compound	space group	system	method	remark	result
cubic BaFeO3	Pm-3m	-	DFT-LDA	-	electronic density of states near the Fermi level (within about 0.4 eV) 0.277 states/eV per atom; spin polarization ratio near the Fermi energy -24.95 %; maximum spin magnetic moment on a single atom 2.789 μ_B
ScSe₇Y₄	Cm	phosphorus substituting for selenium (site 5 of 7), 1 in every 21 substituted	HSE06 hybrid DFT	-	electronic density of states near the Fermi level (within about 0.4 eV) 0.121 states/eV per atom
Al₁₁LaMn	P1̄	zinc substituting for aluminum (next to 10 Al), 1 in every 22 substituted	DFT-LDA	-	electronic density of states near the Fermi level (within about 0.4 eV) 0.452 states/eV per atom
FHf₁₈N₁₁Zr₆	Cm	-	optB88-vdW	-	electronic density of states near the Fermi level (within about 0.4 eV) 0.656 states/eV per atom
NbS₈SnTi₂	C2	zirconium substituting for titanium (site 1 of 2), 1 in every 8 substituted	r²SCAN+D3(BJ)	-	electronic density of states near the Fermi level (within about 0.4 eV) 0.320 states/eV per atom
As₄AuLa₂Pd₃	P4̄m2	neutral missing palladium atom (5-fold site), 30-atom host supercell	r2SCAN meta-GGA	-	electronic density of states near the Fermi level (within about 0.4 eV) 0.385 states/eV per atom
Ba₂P₂Sc	C2/c	neutral nitrogen in an interstitial position, 30-atom host supercell	r²SCAN+SOC	-	electronic density of states near the Fermi level (within about 0.4 eV) 0.557 states/eV per atom
L12 NbRu₃	-	chromium substituting for niobium, 1 in every 8 substituted	HSE06 hybrid DFT	-	electronic density of states near the Fermi level (within about 0.4 eV) 0.812 states/eV per atom
BaP₂Pt	P2/m	neutral missing barium atom, 32-atom host supercell	r²SCAN+SOC	-	electronic density of states near the Fermi level (within about 0.4 eV) 0.269 states/eV per atom
HfTiGe4	C2/m	Ta substituting for Ti, 1 in 6	vdW-DF3-opt1	-	electronic density of states near the Fermi level (within about 0.4 eV) 0.568 states/eV per atom
AuGa₆La	P4/mmm	-	DFT-LDA	-	electronic density of states near the Fermi level (within about 0.4 eV) 0.290 states/eV per atom
Ir₂NpSi₂	P4/nmm	-	PBEsol+SOC	not the ground state	electronic density of states near the Fermi level (within about 0.4 eV) 1.380 states/eV per atom; maximum spin magnetic moment on a single atom 2.861 μ_B; maximum on-site orbital magnetic moment (absolute value) 3.197 μ_B
Ga₇Hf	Fm3̄m	lead substituting for gallium (next to 12 Ga), 1 in every 28 substituted	HSE12s	-	electronic density of states near the Fermi level (within about 0.4 eV) 0.400 states/eV per atom
AuCuMg₄	I422	silver substituting for copper, 1 in every 4 substituted	HSE06 hybrid DFT	-	electronic density of states near the Fermi level (within about 0.4 eV) 0.305 states/eV per atom
Sc₂SeTe	R3m	-	DFT (PBEsol)	-	electronic density of states near the Fermi level (within about 0.4 eV) 0.421 states/eV per atom; Voigt–Reuss–Hill shear modulus 48.35 GPa; VRH-averaged elastic modulus E 121.1 GPa; second-order elastic constant C11 131.7 GPa; second-order elastic constant C12 43.41 GPa; second-order elastic constant C13 60.64 GPa
Ni5Si2	P2/m	-	r²SCAN-L	-	electronic density of states near the Fermi level (within about 0.4 eV) 0.607 states/eV per atom
Pt	I4/mmm	substitutional beryllium atom, 1 in every 36 substituted	DFT (PBEsol)	-	electronic density of states near the Fermi level (within about 0.4 eV) 1.364 states/eV per atom
CMg₂Sc₆	Fm3̄m	nitrogen substituting for carbon, 1 in every 4 substituted	HSE12s	-	electronic density of states near the Fermi level (within about 0.4 eV) 0.710 states/eV per atom
CsCl-type RuTi	-	indium substituting for ruthenium, 1 in every 16 substituted	HSE06 hybrid DFT	-	electronic density of states near the Fermi level (within about 0.4 eV) 0.192 states/eV per atom
Li₆SnZn₅	Immm	-	DFT (PBEsol)	-	electronic density of states near the Fermi level (within about 0.4 eV) 0.264 states/eV per atom; Voigt–Reuss–Hill shear modulus 27.84 GPa; VRH-averaged elastic modulus E 67.54 GPa; polycrystalline Poisson's ratio ν (Hill average) 0.213; speed of sound (longitudinal, polycrystalline) 4.103 km/s; vt (polycrystal) 2.478 km/s
Au₂RuZr	P4/mmm	neutral nitrogen in an interstitial position, 32-atom host supercell	AM05	-	electronic density of states near the Fermi level (within about 0.4 eV) 0.327 states/eV per atom
C₂Hf₅N₄Ti	P3̄m1	neutral missing nitrogen atom (site 2 of 2), 36-atom host supercell	r²SCAN+SOC	-	electronic density of states near the Fermi level (within about 0.4 eV) 0.262 states/eV per atom
VMoO5	P4/n	Au substituting for Mo, 1 in 4	OFR2	-	electronic density of states near the Fermi level (within about 0.4 eV) 0.077 states/eV per atom; spin polarization ratio near the Fermi energy -5.37 %; M_tot per cell 1 μ_B; maximum spin magnetic moment on a single atom 0.474 μ_B
Mg₂Si	P6̄2m	neutral missing silicon atom (site 1 of 2), 54-atom host supercell	DFT (PBEsol)	-	electronic density of states near the Fermi level (within about 0.4 eV) 0.246 states/eV per atom
Ge₃Nb₂Si₅W₂	Pmm2	antimony substituting for germanium (site 2 of 3), 1 in every 6 substituted	r2SCAN meta-GGA	-	electronic density of states near the Fermi level (within about 0.4 eV) 0.258 states/eV per atom
Mo₂Si₁₀W₃	I4/mmm	-	rMGGAC	-	electronic density of states near the Fermi level (within about 0.4 eV) 0.098 states/eV per atom
SnGe3	Pmm2	neutral Sn vacancy, 32-atom cell	DFT (PBEsol)	-	electronic density of states near the Fermi level (within about 0.4 eV) 0.236 states/eV per atom
gamma′-Co₃Ta	-	beryllium substituting for cobalt, dopant: Be, 16.7%	r2SCAN meta-GGA	-	electronic density of states near the Fermi level (within about 0.4 eV) 0.479 states/eV per atom
AlMn	Pm3̄m	gold substituting for manganese, 1 in every 16 substituted	HISS	-	electronic density of states near the Fermi level (within about 0.4 eV) 0.257 states/eV per atom; spin polarization ratio near the Fermi energy -46.55 %; M_tot per cell 55.87 μ_B; maximum spin magnetic moment on a single atom 4.164 μ_B
Cu₂Ga₄NiSr	R3̄m	cobalt substituting for nickel, 1 in every 4 substituted	SG4	-	electronic density of states near the Fermi level (within about 0.4 eV) 0.390 states/eV per atom
Pt4MgGa5	Cm	-	r²SCAN+SOC	-	electronic density of states near the Fermi level (within about 0.4 eV) 0.250 states/eV per atom
AuSn4Sb3	Pmn21	neutral Sn-on-Au antisite, 32-atom cell	HSE06 hybrid DFT	-	electronic density of states near the Fermi level (within about 0.4 eV) 0.225 states/eV per atom